{"compound": "CaMgGa3", "space_group": "I-4m2", "system": "(100) surface, 6.3 Å film", "method": "PBEsol", "remark": "doubtful: the cells may differ in a second way, such as a distortion that only some of them made, so their differences needn't come from the stated change", "surface formation energy [J/m²]": 1.02}
{"compound": "orthorhombic HfTiSi(010)", "space_group": "Pnma", "system": "9.1 Å film", "method": "r2SCAN", "surface formation energy [J/m²]": 2.29}